## (100)-oriented silicon (2x1 reconstruction, each dimer atom passivated by one hydrogen atom), ordered monolayer of the alkyne C8H6 (Si-H* + R-C≡CH → Si-CH=CHR*, R = phenyl), 3.38 molecules/nm², 2 per cell
rev-vdW-DF2 results
mean number of surface anchoring bonds: 1 per molecule
mean C_ads–Si_surf bond length: 1.87 Å

## pristine (0001) facet of Ru, ordered monolayer of the phosphonic acid C2H7O3P (R-PO(OH)2 → RPO3H* + ½ H2, R = ethyl), 3.97 molecules/nm², 1 per cell
rev-vdW-DF2 results
mean number of surface anchoring bonds: 3 per molecule
mean O_ads–Ru_surf bond length: 2.25 Å

## HfO2(-111) (monoclinic, clean surface), ordered monolayer of the phosphonic acid C6H7O3P (R-PO(OH)2 → RPO3H* + H*, R = phenyl, H* on a surface anion), 2.29 molecules/nm², 1 per cell
rev-vdW-DF2 results
remark: protons moved, so the layer isn't quite the equation's product
mean number of surface anchoring bonds: 3 per molecule
mean O_ads–Hf_surf bond length: 2.14 Å

## bare Ag(111), ordered monolayer of the thiol C12H10S (R-SH → RS* + ½ H2, R = biphenyl-4-yl), 4.63 molecules per nm², 2 per cell
rev-vdW-DF2 results
remark: without the metal adatoms that real thiolates bind
mean number of surface anchoring bonds: 3 per molecule
mean S_ads–Ag_surf bond length: 2.60 Å

## pristine (110) facet of Mo, ordered monolayer of the phosphonic acid C6H7O3P (R-PO(OH)2 → RPO3H* + ½ H2, R = phenyl), 4.77 molecules/nm², 2 per cell
rev-vdW-DF2 results
mean number of surface anchoring bonds: 3 per molecule
mean O_ads–Mo_surf bond length: 2.25 Å

## pristine (110) facet of W, ordered monolayer of the thiol C2H6S (R-SH → RS* + ½ H2, R = ethyl), 4.04 molecules/nm², 2 per cell
rev-vdW-DF2 results
mean number of surface anchoring bonds: 3 per molecule
mean S_ads–W_surf bond length: 2.47 Å

## WO3(001) (monoclinic, clean surface), ordered monolayer of the carboxylic acid C3H6O2 (R-COOH → RCOO* + H*, R = ethyl, H* on a surface anion), 3.69 molecules/nm², 2 per cell
rev-vdW-DF2 results
remark: protons moved, so the layer isn't quite the equation's product
mean number of surface anchoring bonds: 1 per molecule
mean O_ads–W_surf bond length: 2.23 Å

## pristine (111) facet of Cu, ordered monolayer of the alkyne C8H6 (R-C≡CH → RCC* + ½ H2, R = phenyl), 3.64 molecules/nm², 1 per cell
rev-vdW-DF2 results
mean number of surface anchoring bonds: 4 per molecule
mean C_ads–Cu_surf bond length: 2.15 Å

## β-Si3N4(0001) surface with 6.0 OH/nm² and 6.0 NH/nm², ordered monolayer of the silanetriol C6H8O3Si (O-H* + R-Si(OH)3 → O-Si(OH)2R* + H2O, R = phenyl), 4 molecules/nm², 2 per cell
rev-vdW-DF2 results
remark: the silanes aren't cross-linked
mean number of surface anchoring bonds: 1 per molecule
mean Si_ads–O_surf bond length: 1.62 Å

## α-cristobalite SiO2(101) (4.9 single silanols/nm²), ordered monolayer of the aminosilane C6H17NSi (O-H* + R-SiMe2(NMe2) → O-SiMe2R* + HNMe2, R = ethyl), 2.45 molecules/nm², 2 per cell
rev-vdW-DF2 results
mean number of surface anchoring bonds: 1 per molecule
mean Si_ads–O_surf bond length: 1.69 Å

## clean TiN(100), ordered monolayer of the carboxylic acid C13H10O2 (R-COOH → RCOO* + ½ H2, R = biphenyl-4-yl), 3.74 molecules/nm², 1 per cell
rev-vdW-DF2 results
mean number of surface anchoring bonds: 2 per molecule
mean O_ads–Ti_surf bond length: 2.07 Å

## pristine (111) facet of Au, ordered monolayer of the thiol C12H10S (R-SH → RS* + ½ H2, R = biphenyl-4-yl), 3.92 molecules/nm², 2 per cell
rev-vdW-DF2 results
remark: without the metal adatoms that real thiolates bind; without the herringbone reconstruction
mean number of surface anchoring bonds: 2 per molecule
mean S_ads–Au_surf bond length: 2.49 Å

## pristine anatase TiO2(101), ordered monolayer of the carboxylic acid C7H6O2 (R-COOH → RCOO* + H*, R = phenyl, H* on a surface anion), 3.45 molecules/nm², 2 per cell
rev-vdW-DF2 results
mean number of surface anchoring bonds: 1.5 per molecule
mean O_ads–Ti_surf bond length: 2.02 Å

## bare α-Al2O3(0001), ordered monolayer of the phosphonic acid C12H11O3P (R-PO(OH)2 → RPO3H* + H*, R = biphenyl-4-yl, H* on a surface anion), 5.11 molecules per nm², 2 per cell
rev-vdW-DF2 results
remark: protons moved, so the layer isn't quite the equation's product; includes a rearrangement of the surface
mean number of surface anchoring bonds: 3 per molecule
mean O_ads–Al_surf bond length: 1.83 Å

## clean Cu2O(111), ordered monolayer of the sulfonic acid C6H6O3S (R-SO3H → RSO3* + H*, R = phenyl, H* on a surface anion), 3.23 molecules/nm², 1 per cell
rev-vdW-DF2 results
remark: a non-stoichiometric surface may be more stable; includes a rearrangement of the surface
mean number of surface anchoring bonds: 1 per molecule
d(O_mol–Cu_surf): 1.86 Å

## pristine (110) facet of Ta, ordered monolayer of the thiol C6H6S (R-SH → RS* + ½ H2, R = phenyl), 5.21 molecules/nm², 2 per cell
rev-vdW-DF2 results
mean number of surface anchoring bonds: 3.5 per molecule
mean S_ads–Ta_surf bond length: 2.53 Å